First-principles data

crystal & space group & method & remark & result \\
\hline
Ag$_6$SbAsS$_6$ & R3 & HSE06+SOC & - & σ$_{aa}$/τ at zero doping and T = 900 K 0.00011 ×10¹⁸ per Ω m s; undoped electrical conductivity over relaxation time along the c axis at 900 K 7.6e-05 ×10¹⁸ per Ω m s \\
Ba$_2$GeP$_2$ & P2$_1$/c & r2SCAN+SOC & The undoped crystal's own electrons and holes change the coefficient by 10 μV/K or more up to 10¹⁸ per cm³ at 600 K and up to 10¹⁹ at 900 K, and the second set's often at heavier doping and lower temperature too. Those values, of which some even have their sign reversed, hang on the gap, and on giving electrons and holes the same relaxation time. r2SCAN usually makes a gap too narrow. HSE06 gives these bands a gap of 0.94 eV & intrinsic conductivity per unit relaxation time (σ/τ) at T = 600 K 0.010 ×10¹⁸ per Ω m s; intrinsic conductivity per unit relaxation time (σ/τ) at T = 900 K 0.17 ×10¹⁸ per Ω m s \\
Tl$_2$O (thallous oxide) & R$\bar{3}$m & HSE06+SOC & - & σ$_{aa}$/τ at zero doping and T = 600 K 0.0058 ×10¹⁸ per Ω m s; σ$_{aa}$/τ at zero doping and T = 900 K 0.17 ×10¹⁸ per Ω m s; undoped electrical conductivity over relaxation time along the c axis at 600 K 0.0034 ×10¹⁸ per Ω m s; undoped electrical conductivity over relaxation time along the c axis at 900 K 0.10 ×10¹⁸ per Ω m s \\
laitakarite (Bi$_4$Se$_3$) & R$\bar{3}$m & r2SCAN+SOC & The undoped crystal's own electrons and holes change the coefficient by 10 μV/K or more up to 10²⁰ per cm³ at 300 K, up to 10²⁰ at 600 K and up to 10²¹ at 900 K, and the second set's often at heavier doping and lower temperature too. Those values, of which some even have their sign reversed, hang on the overlap, and on giving electrons and holes the same relaxation time. r2SCAN can close a real gap. HSE06 gives these bands no gap & σ$_{aa}$/τ at zero doping and T = 300 K 41 ×10¹⁸ per Ω m s; σ$_{aa}$/τ at zero doping and T = 600 K 40 ×10¹⁸ per Ω m s; σ$_{aa}$/τ at zero doping and T = 900 K 44 ×10¹⁸ per Ω m s; undoped electrical conductivity over relaxation time along the c axis at 300 K 17 ×10¹⁸ per Ω m s; undoped electrical conductivity over relaxation time along the c axis at 600 K 16 ×10¹⁸ per Ω m s; undoped electrical conductivity over relaxation time along the c axis at 900 K 18 ×10¹⁸ per Ω m s \\